Calculated properties

Formula & Case & Method & Remark & Result \\
\hline
Al vacancy near the interface of pseudomorphic Al$_{0.25}$Ga$_{0.75}$N on GaN(0001) & 6.1 Å into the Al$_{0.25}$Ga$_{0.75}$N from interface 2, the N-face (000$\bar{1}$) of GaN against Al$_{0.25}$Ga$_{0.75}$N, site bonded to 4 N & hybrid DFT (HSE06) & one site in one model; a metastable level; a broken-symmetry spin state; this method missed its lab check & vertical charge transition level above the GaN VBM (charge +1 → 0) 1.00 eV; Franck-Condon shift in the final state of the +1 → 0 charge transition 0.36 eV; vertical charge transition level above the GaN VBM (charge 0 → +1) 0.29 eV; Franck-Condon shift in the final state of the 0 → +1 charge transition 0.35 eV; total mass-weighted displacement, +1/0 1.5 amu^½ Å \\
N vacancy near the Si$_3$N$_4$/polar-GaN interfaces & 1.8 Å into amorphous Si$_3$N$_4$ from interface 2 (N face, (000$\bar{1}$), of GaN), site bonded to 3 Si & hybrid DFT (HSE06) & one site in one model; this method missed its lab check & vertical charge transition level above the GaN VBM (charge +3 → +2) 2.40 eV; Franck-Condon shift in the final state of the +3 → +2 charge transition 1.36 eV; vertical charge transition level above the GaN VBM (charge +2 → +3) 0.04 eV; Franck-Condon shift in the final state of the +2 → +3 charge transition 1.00 eV; total mass-weighted displacement, +3/+2 2.1 amu^½ Å \\
N vacancy near the SiO$_2$/polar-GaN interfaces & d = 3.2 Å from interface 2 into GaN, (000$\bar{1}$) N-face of GaN abutting SiO$_2$, NN: 4 Ga & hybrid DFT (HSE06) & one site in one model; a metastable level; this method missed its lab check & vertical charge transition level above the GaN VBM (charge 0 → -1) 3.73 eV; Franck-Condon shift in the final state of the 0 → -1 charge transition 0.82 eV; vertical charge transition level above the GaN VBM (charge -1 → 0) 2.08 eV; Franck-Condon shift in the final state of the -1 → 0 charge transition 0.83 eV; total mass-weighted displacement, 0/-1 3.8 amu^½ Å \\
V_Ga near the HfO$_2$/(0001)-oriented GaN interface & d = 6.1 Å from interface 1 into GaN, (0001) Ga-face of GaN abutting HfO$_2$, NN: 4 N & hybrid DFT (HSE06) & one site in one model; a metastable level; the defect moves or rebonds away from this site; a broken-symmetry spin state; this method missed its lab check; includes rebonding & vertical charge transition level above the GaN VBM (charge +2 → +1) 2.85 eV; Franck-Condon shift in the final state of the +2 → +1 charge transition 1.61 eV; total mass-weighted displacement, +2/+1 12.6 amu^½ Å \\